| Crystal | Case | Theory | Remark | top harmonic frequency among the H vibrations [cm⁻¹] | net Bader charge of H [e] |
|---|---|---|---|---|---|
| oxygen vacancy containing a single hydrogen atom, amorphous InGaZnO4, 270 K/ps cooling | charge state -1, H bonded to In (1.85 Å) and Ga (1.93 Å), closest O 2.53 Å away from H | DFT (r2SCAN) | a learned potential made the glass; this method's wavenumbers just missed their lab check | 1387 | -0.45 |